First-principles data

[PET-MAD-S 1.6+D3(BJ) (machine-learned potential)] Cu2ZnSiS3Se (Cm): compression modulus = 82 GPa
[PET-OMAD-S (machine-learned potential)] hafnium disulfide (Fd-3m): compression modulus = 45 GPa; vs lab value: HfS2 (P-3m1): bulk modulus 31.9 GPa
[PET-OMat-S+D3(BJ) (machine-learned potential)] AsAu2PSe8 (P1): compression modulus = 18 GPa
[PET-OMat-S (machine-learned potential)] FeGaSi (F-43m): compression modulus = 128 GPa
[MACE-MPA-0 (machine-learned potential)] AlAs2Ga3Sb2 (C2): compression modulus = 53 GPa
[DFT-PBEsol] Ag8Ba2HgZn (P-6m2): compression modulus = 69 GPa
[DFT-HSE06] MgSc2In (P4/mmm): compression modulus = 63 GPa
[PET-OMAD-S (machine-learned potential)] Ag3Al2Zn3 (P-62m) (remark: doubtful: the cell is unstable against strain in DFT): compression modulus = 87 GPa